Computed values

At the r2SCAN level, LiSi2BO6 in C2 shows an electronic dielectric permittivity ε$_{el}$ (r2SCAN meta-GGA) of 2.51.